DFT results

compound  system  functional  remark  C-H distance in the transition state (breaking bond) [Å]  magnitude of the transition state's imaginary frequency (rigid slab) [cm-1]  net Bader charge on the adsorbate in the transition state [e]  zero-point correction to the forward barrier [eV]
the reaction Ru(C6H6)(tmm)* → Ru(CH2C(CH)CH2)(C6H6)* + H* on Ru(0001) precovered with 10.1 H per nm²  1.59 nm² cell, tmm: trimethylenemethane  rev-vdW-DF2  the search may have missed a lower arrangement of the layer  1.55  812  -0.08  -0.16